{"formula": "wurtzite CdTe", "case": "Fe_Cd defect, 1 in 18", "xc": "HSE06+SOC", "total spin magnetic moment of the cell [Bohr magnetons]": 3.993, "largest local magnetic moment (spin contribution) [Bohr magnetons]": 3.525, "maximum on-site orbital magnetic moment (absolute value) [Bohr magnetons]": 0.153}
{"formula": "Mo3VSe7Te", "sg": "P3m1", "case": "Sb substituting for Se (site 7 of 7), 14.3% Sb", "xc": "HSE06+D3(BJ)", "total spin magnetic moment of the cell [Bohr magnetons]": 1.927, "largest local magnetic moment (spin contribution) [Bohr magnetons]": 1.369}
{"formula": "GaPO₂S₂", "sg": "P1", "case": "neutral Cuᵢ defect, 36-atom cell", "xc": "GGA-PBEsol", "total spin magnetic moment of the cell [Bohr magnetons]": 1, "largest local magnetic moment (spin contribution) [Bohr magnetons]": 0.116}
{"formula": "calcite-type FeBO₃", "case": "neutral Oᵢ defect, 40-atom cell", "xc": "GGA-PBEsol", "total spin magnetic moment of the cell [Bohr magnetons]": 0.000, "largest local magnetic moment (spin contribution) [Bohr magnetons]": 3.594}